Calculated properties

| crystal | symmetry | functional | magnetic moment per atom [μ_B/atom] |
|---|---|---|---|
| Cu2 Ge2 Th1 | I4/mmm | PBEsol | 0.00 |